Computed values

Crystal & Symmetry & System & Theory & Remark & Result & measured \\
\hline
Ge4SSeTe2 & #160 & I_Te center (site 1 of 2), 1 out of 8 & LDA & - & computed max. energy gap near E$_F$ 0.349 eV; computed E$_{gap}$ (HOMO-LUMO) 0.000 eV & - \\
hexagonal Ca-Y-Pt-Sn compound CaYPt$_4$Sn$_2$ & P$\bar{6}$m2, no. 187 & (11$\bar{2}$0)-oriented surface, 9.0-Å-thick slab & rev-vdW-DF2 & - & E$_{vac}$ − E$_F$ 4.16 eV & - \\
orthorhombic Zr-Fe-Co compound Zr$_6$FeCo$_5$ & Cmmm, no. 65 & (010)-oriented surface, 20.0-Å-thick slab & r2SCAN+rVV10 & - & magnetic moment per atom 0.35 μB per atom & - \\
triclinic CuV$_2$O$_6$ (copper vanadium oxide) & P$\bar{1}$, no. 2 & - & SCAN0 & - & magnetic moment per atom 0.11 μB per atom & - \\
UOS & P4/nmm & Cl substituting for S, 1 in 8 & r2SCAN & doubtful & electronic DOS in a window of about ±0.4 eV centered on the Fermi energy 0.575 states/eV per atom; spin polarization P close to the Fermi level 95.03 % & - \\
anatase TiO$_2$ & I4$_1$/amd, no. 141 & (110)-oriented surface, 4.0-Å-thick slab & HSE06 & - & valence band maximum below the vacuum level 7.02 eV & TiO2 (anatase, I41/amd): ionisation energy = 7.3 eV (valence band maximum relative to vacuum) \\
cubic HfS$_2$ (hafnium sulfide) & Fd$\bar{3}$m, no. 227 & (001)-oriented surface, 10.2-Å-thick slab & HLE17 & - & valence band maximum below the vacuum level 7.32 eV & - \\
Sr5Zn6 & C2/m & Mg substituting for Zn (site 3 of 3), 1 in 18 & vdW-DF-cx & - & electronic DOS in a window of about ±0.4 eV centered on the Fermi energy 0.818 states/eV per atom & - \\